First-principles data

Within DFT-r2SCAN, Cr2TaAl5Ti (Cm, monoclinic) is found to have a density of 5.891 g/cm³, a mean distance to the nearest neighbour of 2.587 Å, a lattice constant a of 9.512 Å, a lattice constant b of 3.275 Å, a lattice constant c of 8.940 Å and a β of the conventional cell of 108.8 °.